First-principles data

## polar orthorhombic (Pca21) HfO2 with Se on 6.25% of the anion sites, zero stress, Hf32O60Se4 supercell, homogeneous switching via Pbcm with O atoms crossing the cation planes
r2SCAN+rVV10 results
remark: this method missed its lab check; real films switch at far lower fields
intrinsic coercive field from max. dE/dP along the path, forward switching: 9.3 MV/cm
intrinsic Ec from the steepest slope of the path (backward): 9.0 MV/cm

## polar orthorhombic (Pca21) Hf0.5Zr0.5O2 with Sn on 6.25% of the cation sites, stress-free, one quasi-random Hf15Zr15Sn2O64 cell, uniform polarization reversal with oxygen crossing the cation planes, through Pbcm
LDA results
remark: the same calculation in r2SCAN+rVV10 missed its lab check; real films switch at far lower fields
intrinsic coercive field from max. dE/dP along the path, forward switching: 15.8 MV/cm
intrinsic Ec from the steepest slope of the path (backward): 15.8 MV/cm

## polar Pca2₁ phase of HfO2 with 6.25 cat.% Y and compensating vacancies on 1.56% of O sites, the Y filling adjacent cation planes perpendicular to b in turn, Hf30Y2O63 cell relaxed to zero stress, spatially uniform P reversal passing through the tetragonal configuration
PBEsol results
remark: the same calculation in r2SCAN+rVV10 missed its lab check; real films switch at far lower fields
intrinsic coercive field from max. dE/dP along the path, forward switching: 15.2 MV/cm
intrinsic Ec from the steepest slope of the path (backward): 12.4 MV/cm

## polar Pca2₁ phase of HfO2 with 3.12 cat.% Ca and compensating vacancies on 1.56% of O sites, (111) film, +3% biaxial strain, Hf31CaO63 SQS cell, homogeneous polarization switching via the tetragonal phase
LDA results
remark: the same calculation in r2SCAN+rVV10 missed its lab check; the tetragonal structure is no minimum here, so the path may pass by others; real films switch at far lower fields
intrinsic coercive field from max. dE/dP along the path, forward switching: 8.0 MV/cm
intrinsic Ec from the steepest slope of the path (backward): 9.9 MV/cm

## wurtzite-structure AlN containing 4.17 at.% zinc and 4.17 at.% silicon relative to total cations, zero stress, single Al44Zn2Si2N48 SQS, homogeneous polarization switching via the nonpolar h-BN-like phase
r²SCAN results
remark: the same calculation in r2SCAN+rVV10 missed its lab check; real films switch at far lower fields
intrinsic coercive field from max. dE/dP along the path, forward switching: 34.7 MV/cm
intrinsic Ec from the steepest slope of the path (backward): 34.8 MV/cm

## wurtzite-structure AlN containing 12.5 at.% beryllium and 12.5 at.% silicon relative to total cations, zero stress, single Al36Be6Si6N48 SQS, homogeneous polarization switching via the nonpolar h-BN-like phase
r2SCAN+rVV10 results
remark: this method missed its lab check; real films switch at far lower fields
intrinsic coercive field from max. dE/dP along the path, forward switching: 33.8 MV/cm
intrinsic Ec from the steepest slope of the path (backward): 33.2 MV/cm

## polar orthorhombic (Pca21) Hf0.5Zr0.5O2 with V on 12.5% of the cation sites and compensating vacancies on 3.12% of the cation sites, stress-free, one quasi-random Zr14Hf13V4O64 cell, uniform polarization reversal with oxygen crossing the cation planes, through Pbcm
PBEsol results
remark: the same calculation in r2SCAN+rVV10 missed its lab check; real films switch at far lower fields
intrinsic coercive field from max. dE/dP along the path, forward switching: 15.3 MV/cm
intrinsic Ec from the steepest slope of the path (backward): 27.0 MV/cm

## polar orthorhombic HfO2 with Ti substituting for 6.25% of the cations, 0 GPa, one Hf30Ti2O64 quasirandom supercell, spatially uniform +P to −P switching, tetragonal pathway
PBEsol results
remark: the same calculation in r2SCAN+rVV10 missed its lab check; real films switch at far lower fields
intrinsic coercive field from max. dE/dP along the path, forward switching: 14.9 MV/cm
intrinsic Ec from the steepest slope of the path (backward): 19.3 MV/cm

## wurtzite Ga0.75Sc0.25N doped with 8.33% Y on the cation sites, zero stress, single Ga32Sc12Y4N48 SQS, homogeneous polarization switching via the nonpolar h-BN-like phase
PBEsol results
remark: the same calculation in r2SCAN+rVV10 missed its lab check; real films switch at far lower fields
intrinsic coercive field from max. dE/dP along the path, forward switching: 19.4 MV/cm
intrinsic Ec from the steepest slope of the path (backward): 18.8 MV/cm

## polar Pca2₁ phase of HfO2 with 12.5 cat.% Yb and compensating vacancies on 3.12% of O sites, no applied stress, Hf28Yb4O62 quasirandom supercell (one configuration), homogeneous reversal via polar-spacer layer interchange
r²SCAN results
remark: the same calculation in r2SCAN+rVV10 missed its lab check; real films switch at far lower fields
intrinsic coercive field from max. dE/dP along the path, forward switching: 9.8 MV/cm
intrinsic Ec from the steepest slope of the path (backward): 5.0 MV/cm

## polar o-phase HfO2 with Zr replacing 75% of the cations plane by plane, in adjacent cation planes normal to its a axis, zero stress, Zr24Hf8O64 supercell, homogeneous switching with the polar and spacer layers exchanging roles
PBEsol results
remark: the same calculation in r2SCAN+rVV10 missed its lab check; another path to the same state is lower; real films switch at far lower fields
intrinsic coercive field from max. dE/dP along the path, forward switching: 16.9 MV/cm
intrinsic Ec from the steepest slope of the path (backward): 16.8 MV/cm

## polar o-phase HfO2 with Ce replacing 12.5% of the cations plane by plane, in adjacent cation planes normal to its a axis, zero stress, Hf28Ce4O64 supercell, homogeneous switching with the polar and spacer layers exchanging roles
PBEsol results
remark: the same calculation in r2SCAN+rVV10 missed its lab check; another path to the same state is lower; real films switch at far lower fields
intrinsic coercive field from max. dE/dP along the path, forward switching: 15.5 MV/cm
intrinsic Ec from the steepest slope of the path (backward): 15.5 MV/cm